pyrochlore Bi₂Os₂O₇ by r2SCAN => ρ_calc 10.82 g/cc, mean nearest-neighbor separation 2.071 Å, lattice parameter along the a axis 10.38 Å, average of the 6 shortest interatomic distances from the Os site 2.005 Å
Ge₄Te₃Se (Pm3̄m) by PBEsol => ρ_calc 6.337 g/cc, mean nearest-neighbor separation 2.910 Å, lattice parameter along the a axis 5.820 Å, average of the 6 shortest interatomic distances from the Ge site 2.910 Å